Computed values

Calculations on the reaction of H3PO4 with Sn(OH)3–OSn(OH)3 (model compound for SnO2) that cleaves the Sn–O linkage in aqueous solution (3 further explicit waters, etchant at 1 mol/L, a path on which the metal first binds the new group) with ωB97M-V/SMD//B3LYP-D4 (remark: this method missed its lab check; includes the metal's uptake of water; the metal may hold too few waters; forms with a further bridge, which can be much lower, were left out) yield a relative electronic energy of the product complex (separated reactants set to zero) of -144.6 kJ/mol.